DFT results

LDA on r²SCAN+rVV10 geometries gives a ferroelectric Pca2_1 Hf0.5Zr0.5O2(001) film sandwiched between Ti-terminated TiN(111) electrodes under short-circuit conditions (8 cation planes thick, ordered alloy, rock-salt TiN strained to fit the film, abrupt single-domain model, polarization counted from cubic fluorite, with Y in place of all the outermost cations and 1/2 O removed for each outermost cation at its top interface, polarized away from the top interface) (remark: the same calculation in HSE06 missed its lab check; the film became distorted at an interface) an electron barrier (interface that the polarization points away from) of 1.57 eV, an electron barrier (interface that the polarization points toward) of 0.26 eV, a hole barrier (interface that the polarization points away from) of 2.38 eV and a hole barrier (interface that the polarization points toward) of 3.70 eV.